Simulation summary

formula  space group  method  result
L12 NbCo3  -  r²SCAN  states at the Fermi level per eV per atom of its element (Nb 4d) 0.13; states at the Fermi level per eV per atom of its element (Co 3d) 0.78
Pr10C4Br15  P-1  r2SCAN+rVV10  states at the Fermi level per eV per atom of its element (Pr 5d) 0.28; states at the Fermi level per eV per atom of its element (C 2p) 0.006; states at the Fermi level per eV per atom of its element (Br 4p) 0.025
Ca2IrAl3  R-3m  r²SCAN  states at the Fermi level per eV per atom of its element (Ca 3d) 0.34; states at the Fermi level per eV per atom of its element (Ir 5d) 0.55; states at the Fermi level per eV per atom of its element (Al 3p) 0.38
Sr2Ga3  Fdd2  r²SCAN  states at the Fermi level per eV per atom of its element (Sr 4d) 0.49; states at the Fermi level per eV per atom of its element (Ga 4s) 0.035; states at the Fermi level per eV per atom of its element (Ga 4p) 0.49
YbSb2S4  Pnma  r²SCAN  states at the Fermi level per eV per atom of its element (Yb 5d) 0.093; states at the Fermi level per eV per atom of its element (Yb 4f) 3.77; states at the Fermi level per eV per atom of its element (Sb 5s) 0.012; states at the Fermi level per eV per atom of its element (Sb 5p) 0.23; states at the Fermi level per eV per atom of its element (S 3p) 0.16
HgIn4SnS8  R3m  r²SCAN  states at the Fermi level per eV per atom of its element (Hg 5d) 0.010; states at the Fermi level per eV per atom of its element (In 5s) 0.058; states at the Fermi level per eV per atom of its element (In 5p) 0.027; states at the Fermi level per eV per atom of its element (Sn 5s) 0.91; states at the Fermi level per eV per atom of its element (Sn 5p) 0.031; states at the Fermi level per eV per atom of its element (S 3p) 0.23
Sc2IrPt3Si4  P-4m2  r²SCAN  states at the Fermi level per eV per atom of its element (Sc 3d) 0.81; states at the Fermi level per eV per atom of its element (Ir 5d) 0.26; states at the Fermi level per eV per atom of its element (Pt 5d) 0.15; states at the Fermi level per eV per atom of its element (Si 3p) 0.24
La2RuOsP2O2  P-4m2  r²SCAN  states at the Fermi level per eV per atom of its element (La 5d) 0.079; states at the Fermi level per eV per atom of its element (La 4f) 0.017; states at the Fermi level per eV per atom of its element (Ru 4d) 0.51; states at the Fermi level per eV per atom of its element (Os 5d) 0.43; states at the Fermi level per eV per atom of its element (P 3p) 0.15; states at the Fermi level per eV per atom of its element (O 2p) 0.019